Calculations on C4H20B4Cl2N2O6 (space group P-1, no. 2) with HSE06+D3 yield a longest distance from H to its first shell of neighbours of 1.088 Å.

Calculations on C14H16Cl2N2O6 (space group P-1, no. 2) (at 1 GPa) with r2SCAN+D3(BJ) yield a longest distance from H to its first shell of neighbours of 1.092 Å and a change in volume of -6.286 %.